Simulation summary

LAK on r²SCAN geometries predicts that an O atom (bonded to 2 In and 2 Zn; 2.86 Å from the defect) at an O vacancy holding one H (charge +1; as H on metal; the missing O was bonded to 1 In, 1 Ga and 2 Zn; nearest metals Zn at 2.1 Å, Ga at 2.1 Å, In at 2.1 Å, Zn at 2.3 Å and Zn at 3.3 Å) in InGaZnO$_4$ (amorphous) (remark: such values missed their lab check; a learned potential made the glass; the sign means little, as η is near 1) has an oxygen-17 quadrupolar coupling C_Q of -1.73 MHz.
HSE06 on r²SCAN geometries predicts that an O atom (bonded to 1 In, 1 Ga and 1 Zn; 2.59 Å from the defect) at interstitial H (charge -1; as H on metal; nearest metals Ga at 1.8 Å, In at 2.0 Å, Zn at 2.5 Å, In at 3.1 Å and Ga at 3.2 Å) in a-InGaZnO (In:Ga:Zn = 2:1:1) (remark: such values missed their lab check; a learned potential made the glass; usually not the lowest form at this charge) has an oxygen-17 quadrupolar coupling C_Q of 4.39 MHz.